Simulation summary

At the r2SCAN level, Ti₂FeRhSb₂ (R3m) shows an enthalpy of formation of -0.6 eV per atom.